{"formula": "perovskite SrTiO₃ with 4 Sr replaced by Ba in a supercell of 8 formula units", "case": "one quasi-random cell, (111) film clamped to the lattice of SrRuO3, space group Cc", "xc": "r2SCAN+rVV10", "remark": "not checked against measurements; for one orientation of the dopants", "effective coordination number of Ba": 11.9, "largest displacement of Ba from its ideal site [Å]": 0.06, "mean bond length of Ti [Å]": 1.952, "shortest bond of Ti [Å]": 1.880, "effective coordination number of Ti": 5.7, "largest displacement of Ti from its ideal site [Å]": 0.13}
{"formula": "polar Pca2₁ phase of Hf₀.₅Zr₀.₅O₂ with 6.25 cat.% Ba and compensating vacancies on 3.12% of O sites", "case": "Hf₁₅Zr₁₅Ba₂O₆₂ SQS supercell, one configuration, matched to the polar phase's (001) plane at 0% biaxial strain, own lowest-energy orientation", "xc": "r2SCAN+rVV10", "effective coordination number of Ba": 6.8, "mean bond length of Ba [Å]": 2.607, "effective coordination number of Hf": 6.6, "mean bond length of Hf [Å]": 2.127, "effective coordination number of Zr": 6.4, "mean bond length of Zr [Å]": 2.138}
{"formula": "antipolar orthorhombic (Pbca) Hf0.5Zr0.5O2 with Ba on 3.12% of the cation sites and W on 3.12% of the cation sites", "case": "stress-free, one quasi-random Hf15Zr15BaWO64 cell", "xc": "r2SCAN+rVV10", "effective coordination number of Ba": 7.0, "mean bond length of Ba [Å]": 2.503, "effective coordination number of Hf": 6.8, "mean bond length of Hf [Å]": 2.136, "effective coordination number of Zr": 6.7, "mean bond length of Zr [Å]": 2.147}
{"formula": "Ba-doped Sr₅Ti₄O₁₃ (Ruddlesden-Popper phase, 1 Sr replaced per 2 formula units)", "case": "stress-free, space group Amm2", "xc": "r2SCAN+rVV10", "remark": "not checked against measurements; its symmetry isn't settled", "effective coordination number of Ba": 12.0, "largest displacement of Ba from its ideal site [Å]": 0.00, "mean bond length of Ti [Å]": 1.955, "shortest bond of Ti [Å]": 1.934, "effective coordination number of Ti": 6, "largest displacement of Ti from its ideal site [Å]": 0.09}